DFT results

TiVMoCo (F-43m); DFT (PBEsol) (remark: without LO-TO splitting); highest optical phonon frequency at Γ: 270 cm^-1
V-Cr-Mo compound V4CrMo5 (Amm2); DFT-LDA (remark: doubtful: it includes the strain energy of another functional's geometry); energy of mixing ΔE_mix (reference states: V2Cr3 and V2Mo3, both in space group I4/mmm): 21.88 meV/atom
MgScHf (P3m1); r2SCAN meta-GGA; near-Fermi-level density of states (DOS, window half-width ≈ 0.2 eV): 0.874 states/eV per atom; avg. Fermi velocity vF: 1.940 10⁵ m/s; intraband plasma frequency ωp (isotropic average): 1.966 eV; basal-plane Drude plasma energy ħω_p: 2.256 eV; intraband plasma frequency ωp (E ∥ c): 1.194 eV; orientation-averaged ρλ product: 27.83 10⁻¹⁶ Ω m²
Ir-Cd compound Ir7Cd (Fm-3m); DFT (PBEsol) (remark: without LO-TO splitting); highest optical phonon frequency at Γ: 236 cm^-1